Simulation summary

ordered Li<sub>3</sub>As<sub>0.5</sub>Sb<sub>0.5</sub> (space group P-6m2, no. 187) / r²SCAN / direction-averaged hole mass m<sub>h</sub> (harmonic mean) 0.432 mₑ / arithmetic mean of the Voigt and Reuss shear moduli 27.29 GPa / Young's modulus (Voigt–Reuss–Hill average) 63.96 GPa / elastic constant C<sub>11</sub> 81.09 GPa / elastic constant C<sub>12</sub> 18.64 GPa
B<sub>5</sub>AlN<sub>4</sub>P<sub>2</sub> (space group R3, no. 146), +1% biaxial strain in (0001), no Poisson relaxation / PBEsol / direction-averaged hole mass m<sub>h</sub> (harmonic mean) 0.774 mₑ / E(ε) − E(0) 3.612 meV per atom / average in-plane normal stress (+ tensile, − compressive) 6.537 GPa
ZnCd<sub>5</sub>S<sub>3</sub>Se<sub>3</sub> (space group P3m1, no. 156), -2.25% biaxial strain in (10-10), no Poisson relaxation / TPSS / direction-averaged hole mass m<sub>h</sub> (harmonic mean) 0.304 mₑ
titanium orthosilicate (space group I4<sub>1</sub>/a, no. 88), +3% [110] uniaxial strain / PBEsol (remark: doubtful) / direction-averaged hole mass m<sub>h</sub> (harmonic mean) 1.327 mₑ
BiSbSe2Te (space group R-3m) / r2SCAN+D3(BJ) / direction-averaged hole mass m<sub>h</sub> (harmonic mean) 0.486 mₑ
C<sub>6</sub>H<sub>6</sub>BrN (space group P2<sub>1</sub>/m, no. 11), under 3 GPa pressure / PBEsol+D3 (remark: doubtful) / direction-averaged hole mass m<sub>h</sub> (harmonic mean) 3.056 mₑ
BaYBS4 (space group C2/m), on the lattice of BaBiBS4 / PBEsol / direction-averaged hole mass m<sub>h</sub> (harmonic mean) 0.883 mₑ
C<sub>10</sub>H<sub>6</sub>F<sub>6</sub>N<sub>2</sub>O<sub>2</sub> (space group P-1, no. 2), under 4 GPa pressure / r2SCAN+D3(BJ) / direction-averaged hole mass m<sub>h</sub> (harmonic mean) 2.671 mₑ
Zn<sub>3</sub>Be<sub>2</sub>S<sub>5</sub> (space group R3m, no. 160) / r2SCAN+D4 / direction-averaged hole mass m<sub>h</sub> (harmonic mean) 0.521 mₑ
vacancy-ordered double perovskite cesium hexabromotellurate, +1.5% [001] uniaxial strain / HSE06 (remark: doubtful) / direction-averaged hole mass m<sub>h</sub> (harmonic mean) 1.776 mₑ
Mg<sub>2</sub>SrSb<sub>2</sub>O<sub>8</sub> (space group R-3, no. 148), +2.25% biaxial strain in (0001), no Poisson relaxation / r²SCAN / direction-averaged hole mass m<sub>h</sub> (harmonic mean) 2.938 mₑ / E(ε) − E(0) 8.658 meV per atom / average in-plane normal stress (+ tensile, − compressive) 4.792 GPa
SnPbBaO<sub>4</sub> (space group Cmc2<sub>1</sub>, no. 36) / GAM / direction-averaged hole mass m<sub>h</sub> (harmonic mean) 1.536 mₑ
CdH<sub>12</sub>TeO<sub>9</sub> (space group R3, no. 146) / TASK (remark: doubtful) / direction-averaged hole mass m<sub>h</sub> (harmonic mean) 6.125 mₑ
WMg<sub>3</sub>N<sub>4</sub> (space group I-42m, no. 121) / PBEsol / direction-averaged hole mass m<sub>h</sub> (harmonic mean) 2.688 mₑ / arithmetic mean of the Voigt and Reuss shear moduli 61.10 GPa / Young's modulus (Voigt–Reuss–Hill average) 158.6 GPa / elastic constant C<sub>11</sub> 185.7 GPa / elastic constant C<sub>12</sub> 99.41 GPa
Ba2SiO4 (space group P21/m), -2.4% biaxial strain in the (100) plane / r²SCAN (remark: doubtful: two programs disagree under PBEsol) / direction-averaged hole mass m<sub>h</sub> (harmonic mean) 6.274 mₑ
C10H7F2N3O (space group P-1) / r2SCAN+rVV10 (remark: doubtful) / direction-averaged hole mass m<sub>h</sub> (harmonic mean) 2.166 mₑ
CuAs2O4 (space group P42/mbc) / rev-vdW-DF2 (remark: doubtful) / direction-averaged hole mass m<sub>h</sub> (harmonic mean) 3.046 mₑ
NbOBrI2 (space group C2/m) / vdW-DF-C09 / direction-averaged hole mass m<sub>h</sub> (harmonic mean) 1.120 mₑ
C3H6N10O3 (space group P1), at 2 GPa / PBEsol+D3(BJ) / direction-averaged hole mass m<sub>h</sub> (harmonic mean) 1.760 mₑ
C2H6IP (space group Pbca) / rVV10 (remark: doubtful) / direction-averaged hole mass m<sub>h</sub> (harmonic mean) 6.700 mₑ
Tl<sub>2</sub>ScYSe<sub>4</sub> (space group P2/m, no. 10) / r²SCAN / direction-averaged hole mass m<sub>h</sub> (harmonic mean) 0.267 mₑ / arithmetic mean of the Voigt and Reuss shear moduli 26.60 GPa / Young's modulus (Voigt–Reuss–Hill average) 66.77 GPa / ν<sub>H</sub> 0.255 / v<sub>L</sub> (polycrystal) 3.546 km/s
calcium squarate (space group I4<sub>1</sub>/amd, no. 141), +0.8% [100] uniaxial strain / PBEsol (remark: doubtful) / direction-averaged hole mass m<sub>h</sub> (harmonic mean) 2.870 mₑ
MgLi<sub>2</sub>I<sub>4</sub> (space group Cmmm, no. 65) / HSE06 (remark: doubtful: two programs disagree under PBEsol) / direction-averaged hole mass m<sub>h</sub> (harmonic mean) 0.736 mₑ
1T-hafnium diselenide, +3% [1-100] uniaxial strain / rev-vdW-DF2 / direction-averaged hole mass m<sub>h</sub> (harmonic mean) 0.308 mₑ / E(ε) − E(0) 7.360 meV per atom / longitudinal stress in uniaxial tension (+) or compression (−) 3.185 GPa
germanium diselenide (space group P4<sub>1</sub>2<sub>1</sub>2, no. 92) / r2SCAN-L / direction-averaged hole mass m<sub>h</sub> (harmonic mean) 0.698 mₑ
manganese(II) hexafluorotitanate (space group R-3, no. 148) / r²SCAN (remark: doubtful) / direction-averaged hole mass m<sub>h</sub> (harmonic mean) 1.929 mₑ
p-chloranil (C<sub>6</sub>Cl<sub>4</sub>O<sub>2</sub>), (001) biaxial strain, ε = +1.5% / GAM / direction-averaged hole mass m<sub>h</sub> (harmonic mean) 3.035 mₑ
krypton (space group Fm-3m, no. 225) / r2SCAN+D3(BJ) (remark: doubtful) / direction-averaged hole mass m<sub>h</sub> (harmonic mean) 2.060 mₑ
Nb<sub>13</sub>LiO<sub>33</sub> (space group C2/m, no. 12), applied [100]–[010] shear of +2.25% / r2SCAN+D3(BJ) (remark: doubtful: the cells may differ in a second way, such as a distortion that only some of them made, so their differences needn't come from the stated change) / direction-averaged hole mass m<sub>h</sub> (harmonic mean) 7.715 mₑ / E(ε) − E(0) 0.340 meV per atom
Mg2Cd5STe6 (space group Cm), -1% uniaxial strain along [010] / PBEsol / direction-averaged hole mass m<sub>h</sub> (harmonic mean) 0.401 mₑ / E(ε) − E(0) 0.451 meV per atom / longitudinal stress in uniaxial tension (+) or compression (−) -0.406 GPa
TaK<sub>3</sub>SeTe<sub>3</sub> (space group R3m, no. 160), +1% [0001] uniaxial strain / PBEsol / direction-averaged hole mass m<sub>h</sub> (harmonic mean) 0.642 mₑ / E(ε) − E(0) 0.212 meV per atom / longitudinal stress in uniaxial tension (+) or compression (−) 0.193 GPa
Li<sub>5</sub>PSe (space group P4/mmm, no. 123), using the Li<sub>5</sub>PS cell parameters / r²SCAN / direction-averaged hole mass m<sub>h</sub> (harmonic mean) 0.465 mₑ